Calculated properties

monoclinic HfO$_2$ [P2$_1$/c], $\mathrm{In_{Hf}}$–$\mathrm{Sn_{Hf}}$, charge 0, spin 1/2, about C1 symmetry, nucleus: Hf with 7 O at 2.03 to 2.21 Å, 2.14 Å from the atom with the most spin by DD-PBE0 on HSE06 geometries (remark: a lower, rearranged state exists; the isotropic part lacks core polarization) => isotropic ¹⁷⁷Hf hyperfine coupling a -18.3 MHz, axial ¹⁷⁷Hf hyperfine coupling b (A∥ = a + 2b) -0.74 MHz